DFT results

* Mo (110), bare, TaCl5 adsorbed on a full inhibitor layer of aniline (bound by aniline → C6H6N* + ½ H2; 2.6 per nm²), A = 1.54 nm² per cell: transition-state theory on rev-vdW-DF2//r²SCAN+rVV10 (remark: not checked against measurements; with estimated vibrations) Arrhenius activation energy of molecular desorption at 400 °C 0.73 eV, 250 °C rate constant for desorption as the intact molecule, as log10(k/s⁻¹) 10.5, 400 °C rate constant for desorption as the intact molecule, as log10(k/s⁻¹) 12.1, 550 °C rate constant for desorption as the intact molecule, as log10(k/s⁻¹) 13.1
* monoclinic HfO2 (space group P2_1/c), C–Nb defect pair (C_O–Nb_Hf), charge +3, at a 3-fold site of O, C1 symmetry, local vibrational mode: the only one: r²SCAN (remark: the structure may be metastable in r2SCAN) proportion of the vibrational mode's kinetic energy localised on the carbon of the defect 0.81, fractional contribution to the kinetic energy of the mode from one oxygen atom located 1.49 Å from the defect carbon 0.07, fractional contribution to the kinetic energy of the mode from one oxygen atom located 1.50 Å from the defect carbon 0.06, fraction of the mode's kinetic energy on a Nb atom 2.02 Å from the defect's C atom 0.03